orthorhombic Rb₂Te₂ (Immm) by r²SCAN+rVV10 => ΔHf -0.97 eV/atom
orthorhombic LaB₂N (Cmmm) by DFT (r2SCAN) => ρ 5.85 g/cc, cohesive energy per atom 6.26 eV/atom, total DOS at the Fermi energy 0.19 per eV per atom
trigonal NaBaLaCl₆ (P3) by r²SCAN+rVV10 (remark: without LO-TO splitting) => top zone-centre optical mode 235 1/cm
monoclinic Ba₂ThMn₂As₄ (C2/m) by r²SCAN, averaged at 300 K => mean hole effective mass mh* 0.68 mₑ
tetragonal K₂PdI₄ (P4/mmm) by DFT (r2SCAN) => volume 42.6 A^3/atom
Rb2PbCl6 (Fm-3m) by r²SCAN+rVV10 => magnetic moment 0.00 μB/atom
orthorhombic LiAcTi₂O₆ (Pmm2) by r²SCAN+rVV10 => ρ 5.87 g/cc, energy above the lowest-energy combination of other phases 39 meV atom⁻¹, cohesive energy per atom 6.62 eV/atom
Na2TiNiH6 (P4mm) by r²SCAN+rVV10 => magnetic moment 0.00 μB/atom
monoclinic Cu₄SI₂ (P2₁) by r²SCAN+D4 => ΔHf -0.17 eV/atom
Cs2TlVO4 (Imm2) by hybrid DFT (HSE06) => theoretical lowest direct bandgap 4.83 eV
monoclinic NaLi₂NbSe₄ (C2) by r²SCAN+rVV10 => magnetic moment 0.00 μB/atom
monoclinic Si₆IBr (P2/m) by r²SCAN+D4 => volume 24.3 A^3/atom
tetragonal CuGaGe₂P₄ (P4̄2c) by DFT (r2SCAN) => theoretical VBM–CBM gap 0.20 eV
orthorhombic RbBiCl₂F₂ (Cmcm) by r²SCAN+rVV10 => ρ 4.92 g/cc, cohesive energy per atom 3.53 eV/atom
D022 HfAl3 (I4/mmm) by DFT (r2SCAN) => minimum over directions of the r2SCAN phonon-limited resistivity ρ at 300 K 9.21 μΩ-cm
cubic Li₃AgBr₄ (Pm3̄m) by r²SCAN+rVV10 => m*_DOS,e 0.28 mₑ, electron effective mass in the lightest direction 0.28 mₑ, heaviest principal electron mass 0.28 mₑ, CB to CB+1 separation ΔE at the CBM k-point 2.10 eV, hole density-of-states effective mass 3.28 mₑ, lowest hole effective mass in any crystal direction 0.58 mₑ
Ba2TiPoO6 (Fm-3m) by DFT (r2SCAN) => ρ 7.05 g/cc, energy above the lowest-energy combination of other phases 20 meV atom⁻¹, cohesive energy per atom 5.46 eV/atom
tetragonal GeAs by PBEsol with the coupling to phonons => Sommerfeld coefficient 1.85 mJ/(mol K²)
cubic ScNi₄SnH (F4̄3m) by DFT (r2SCAN) => ρ 7.85 g/cc, cohesive energy per atom 4.36 eV/atom, total DOS at the Fermi energy 0.475 per eV per atom
Sr4In3Ge4 (C2/m) by DFT (r2SCAN) => magnetic moment 0.00 μB/atom
trigonal TlSbO₃ (P3̄1c) by r²SCAN+rVV10 => min ω_opt(Γ) 28 1/cm, frequency of the highest optical mode at the Γ point (LO–TO splitting included) 663 1/cm
rhombohedral KInMo₂O₈ (R3̄) by DFT (r2SCAN) => ΔHf -2.11 eV/atom
LiLu(CN2)2 (C2/m) by DFT (r2SCAN) => volume 12.2 A^3/atom
TiMoH4 (P4/mmm) by DFT-PBEsol => magnetic moment 0.00 μB/atom
Ac3Pt5 (P-62m) by DFT (r2SCAN) => ΔHf -1.15 eV/atom
orthorhombic Se₂Cl₂ (Aea2) by r²SCAN+D4 => main component Vzz of the chlorine EFG tensor 34.34 10²¹ V/m², field-gradient asymmetry (Vxx − Vyy)/Vzz at the Cl nucleus 0.07, chlorine-35 nuclear quadrupole resonance (NQR) frequency 33.95 MHz, CQ(³⁵Cl) 67.83 MHz
KBa4Sb3O (I4/mcm) by DD-r²SCANH with spin-orbit coupling => DD-r2SCANH minimum direct gap minus fundamental gap 0.06 eV
hexagonal BaMg₂Al₃ (P6/mmm), wavelength: 250, thickness: 10 by DFT-PBEsol => b* -2, chroma C* 2, solar absorptance of a flat surface 31 %, visible light transmittance of a film 10 nm thick 17 %, bandwidth of hyperbolic dispersion 0.00 eV, polarised reflectance contrast ΔR at 250 nm 7 points
stibnite (Sb2S3) (Pnma) by DFT (r2SCAN) => ε(0) 60.1; vs lab value: static permittivity 15 (in the basal plane)
BaAg2 (P6/mmm) by isotropic Eliashberg theory in PBEsol => superconducting critical temperature Tc from the isotropic Eliashberg equations 0.0 K
HgSeO2F (P21/c) by the Bethe-Salpeter equation (on r²SCAN's bands) => total oscillator strength per unit volume of the lowest-energy bright exciton 4.12 per nm³, ΔEST 555.0 meV, oscillator strength of the first bright exciton along its strongest polarization direction 12.4 per nm³, BSE binding energy of the lowest singlet exciton 0.777 eV, energy of the first bright exciton relative to the lowest singlet exciton 0.000 meV
K2Li4Te5 (Immm) by DFT (r2SCAN) => ρ 3.89 g/cc, energy above the lowest-energy combination of other phases 112 meV atom⁻¹, cohesive energy per atom 2.69 eV/atom